Simulation summary

gas-phase conversion of BCl(OCH<sub>3</sub>)<sub>2</sub> to B(OCH<sub>3</sub>)<sub>3</sub> via protonolysis by CH<sub>3</sub>OH with release of HCl; ωB97X-D3(BJ); distance between the B and Cl atoms of the reacting bond in the first reactant 1.78 angstrom; B–Cl Mayer bond order in the first reactant (reacting bond) 1.20; Hirshfeld stockholder charge of the first reactant's boron atom 0.26 e; bond distance d(H–O) (reactant 2, reacting bond) 0.96 angstrom; MBO(H–O) for the reacting bond in the second reactant 0.98